First-principles data

ωB97M-V//ωB97X-D3(BJ) predicts that the gas-phase dissociative ionization e⁻ + Ru(allyl)I(CO)2 → Ru(allyl)I(CO) + CO⁺ + 2 e⁻ (remark: not checked against measurements) has a thermochemical onset at 0 K of 15.46 eV.
transition-state theory on optB88-vdW//r2SCAN+rVV10 gives the reaction [C4H9O3P]H* + Hf(NMe2)4 → [C4H9O3P]Hf(NMe2)3* + HNMe2 (Hf(NMe2)4 = tetrakis(dimethylamido)hafnium) at a full inhibitor layer of butylphosphonic acid (bound by BuPO3H2 + OH* → PC4H10O3* + H2O; 5.6 per nm²) on native copper oxide modeled as Cu2O(100) with 5.6 bridging OH nm⁻² (at a gas pressure of 10 Pa, in a 1.43 nm² simulation cell) (remark: not checked against measurements; from a constrained structure, not a true saddle; the final products' energy is unknown; with estimated vibrations) a log10 of the net rate per site in s⁻¹ at 150 °C, ignoring competing reactions of -64.6, a log10 of the net rate per site in s⁻¹ at 250 °C, ignoring competing reactions of -53.3 and a log10 of the net rate per site in s⁻¹ at 350 °C, ignoring competing reactions of -45.6.
rev-vdW-DF2//r2SCAN+rVV10 predicts that the etch step (*N)2SiF2 + HF(g) + H2O(g) → (*N)SiF3 + *NH + H2O(g) (HF breaking the Si-N back bond, with H2O as the proton's relay; once the site has reacted with 1 HF) on amorphous Si3N4 surface with 4.3 F/nm² and 4.3 NH/nm² (cleavage of the 1.72 Å bond of the Si initially coordinated by F at 1.58 and 1.58 Å and N at 1.72 and 1.74 Å, cell area 1.16 nm²) (remark: not checked against measurements; a better way to the gas may need less; its edge-sharing tetrahedra may be unusually reactive; one patch of a glass that a learned potential made; one site of one small amorphous model; the surface is metastable, as it has a lower form) has an E_des of the gaseous product of 0.46 eV.
r2SCAN + transition-state theory with r2SCAN vibrations predicts that Ti_i in TiSi2 (Fddd, no. 70) (a < b < c) (remark: this method missed its lab check on diffusion in compounds) has a log10(D_defect,a / cm² s⁻¹) at 300 °C of -10.8.